{"formula": "Cl substituting for Ti at the (011) twin boundary in C54 TiSi2", "case": "one solute atom per 1.13 nm², with a the shortest axis and c the longest", "xc": "PBEsol", "remark": "not checked against measurements; the solute relaxes over 1 Å off that site", "energy of the solute at its most stable segregation site minus that on a substitutional site in bulk TiSi2 [eV]": -1.24}